Computed values

Task: estimate the r²SCAN result for the 36 In atoms in amorphous In-Ga oxide (In:Ga = 1:1) (defect-free, quenched sample 7) (remark: not checked against measurements; a learned potential made the glass).
Answer: mean initial-state In 1s binding-energy shift (of the 16 bonded to 5 O, relative to the mean of all) 0.08 eV and mean initial-state In 1s binding-energy shift (of the 19 bonded to 6 O, relative to the mean of all) -0.11 eV

Q: What does r²SCAN give for the 12 In atoms in amorphous multicomponent oxide with In, Ga and Zn cations in a mole ratio of 1:1:4 (pristine structure from quench run 5) (remark: not checked against measurements; a learned potential made the glass)?
A: The mean initial-state In 1s binding-energy shift (of the 8 bonded to 5 O, relative to the mean of all) is 0.01 eV and the mean initial-state In 1s binding-energy shift (of the 3 bonded to 6 O, relative to the mean of all) is -0.20 eV.

Q: What does r²SCAN give for the 48 In atoms in amorphous oxide of In and Zn in the atomic ratio 2:1 (pristine structure from quench run 4) (remark: not checked against measurements; a learned potential made the glass)?
A: The mean initial-state In 1s binding-energy shift (of the 25 bonded to 5 O, relative to the mean of all) is 0.04 eV and the mean initial-state In 1s binding-energy shift (of the 20 bonded to 6 O, relative to the mean of all) is -0.07 eV.